First-principles data

formula  system  functional  remark  rotationally averaged electronic polarisability in the static limit [Å^3]
gaseous BH2(OH2)  name: aquadihydridoboron  ωB97M-V without VV10//ωB97X-D3(BJ)  not checked against measurements  5.61